Simulation summary

When ligand elimination from Mo((CH$_3$)$_3$CN)2Cl$_2$* to Mo((CH$_3$)$_3$CN)Cl$_2$* + (CH$_3$)$_3$CN* on the O-covered (11.4 per nm²) (110) face of molybdenum (surface cell area 1.75 nm²) is calculated with harmonic transition-state theory on rev-vdW-DF2 (remark: this method missed its lab check on clean surfaces' barriers; the layer has a lower arrangement that the search missed; the layer rearranges into a higher form than its reference, and a lower one may exist; may be too fast, as any rise to the separated fragments isn't counted), the log₁₀ of the reaction probability per gas-surface collision at 300 °C, without blocking by the layer is -0.8.
We ran harmonic transition-state theory on r²SCAN+rVV10//rev-vdW-DF2 on the reaction CH$_3$OH* → CH$_2$OH* + H* on Ru(0001) precovered with 1.3 hfac per nm² (1.59 nm² cell, hfac: hexafluoroacetylacetonate) (remark: the same calculation in rev-vdW-DF2 missed its lab check on clean surfaces' barriers; any barrier to entering the layer is left out) and found that its log₁₀ of the reaction probability per gas-surface collision at 300 °C, without blocking by the layer is 0.0.